Calculated properties

With PET-OMat-S (machine-learned potential), we obtain for L12 TiNi$_{3}$ a lowest ω$_{opt}$(Γ) (< 0 if imaginary) of 199.7 cm⁻¹. With DFT-PBEsol, we obtain for Ba2IrO6Zn (space group Fm-3m, no. 225) a total magnetic moment per atom of 0.27 Bohr magnetons per atom. With WC, we obtain for Cd3MgSSe3 (space group P3m1) a V/N of 26.7 Å^3/atom. With r2SCAN+D3(BJ)+SOC, we obtain for C$_{3}$H$_{3}$BrN$_{2}$S$_{3}$ (space group P2$_{1}$/m, monoclinic) a formation energy of 0.11 eV/atom. With DFT-r2SCAN, we obtain for BaSrPt$_{2}$Sn$_{6}$ (space group Amm2, orthorhombic) a V/N of 26.7 Å^3/atom. With rVV10, we obtain for TiNb$_{3}$S$_{4}$Se$_{4}$ (space group P3m1, trigonal) (remark: doubtful: two programs disagree under rVV10) a DOS near E$_{F}$ (about ±0.4 eV) of 0.556 states/eV per atom and a maximum spin magnetic moment on a single atom of 0.377 μB. With DFT-HSE06, we obtain for Cs$_{4}$RbKAs$_{2}$ (space group P-6m2, hexagonal) a calculated smallest direct gap of 0.707 eV. Calculations on LiAgAlGaS$_{4}$ (space group I-4, tetragonal) with DFT-PBEsol yield a polycrystalline shear modulus in the Voigt-Reuss-Hill approximation of 21.99 GPa, a VRH Young's modulus of 58.60 GPa, a C11 of 77.60 GPa, a C12 of 45.73 GPa and a C13 of 50.71 GPa.